According to DFT (LDA), S(Te) in wurtzite magnesium telluride (on 1 of 18 sublattice sites) has a theoretical widest band gap in the vicinity of the Fermi level of 2.271 eV and a theoretical energy separation between the highest filled and lowest empty states of 2.271 eV. Experiment gives undoped MgTe (β, wurtzite, P63mc) a band gap of 3.49 eV (direct).
At the DFT-PBE level, Ti(Nb) (site 4 of 4) in Nb6AsP5 in C2 (x_Ti = 16.7%) shows a theoretical energy separation between the highest filled and lowest empty states of 0.000 eV.
According to DFT-PBE, the beta-gallium(III) selenide (010) surface in Cc (17.5 Å slab) (remark: doubtful: it includes the strain energy of another functional's geometry) has a surface energy of 0.34 J m⁻².
At the DFT-PBEsol level, tin arsenide (Sn4As3) in R-3m shows an enthalpy of formation of -0.10 eV per atom.
At the PW91 level, ScTaSe2Te2 in P3m1 shows an electronic density of states near the Fermi level (within about 0.4 eV) of 0.542 states/eV per atom.
According to DFT-r2SCAN, a (001) slab of tantalum nitride (Ta4N5) in I4/m (4.3 Å slab) has a work function Φ of 2.85 eV.
According to PBE+D3(BJ), a 2D sheet of Td-tantalum iridium telluride (thickness 1 layer) has a ⟨dNN⟩ of 2.702 angstrom, a thickness between the outermost atoms of 4.044 angstrom, a cell parameter a of 3.744 angstrom and a unit-cell edge length b of 12.40 angstrom.
At the DFT-PBEsol level, the zinc tin nitride (11-20) surface in P3m1 (5.1 Å slab) shows a CBM depth below vacuum of 5.13 eV.